We ran RPBE//r²SCAN+rVV10 on the reaction O-SiH2(NEt2)* + O3 → O-SiH2(NEtCHMe-OOOH)* (oxidant's insertion; following O-H* + SiH2(NEt2)2 → O-SiH2(NEt2)* + HNEt2; the grafted Si is bonded to one O of the surface) on α-cristobalite SiO2(101) with single silanols (one OH per surface Si) at 4.9 per nm² (1.63 nm² simulation cell) (remark: not checked against measurements; one determinant describes ozone poorly; other bonds change too) and found that its activation barrier (largest rise from a minimum to a saddle) is 0.12 eV, its transition-state energy (relative to the separated reactants) is 0.09 eV and its reverse barrier is 1.61 eV.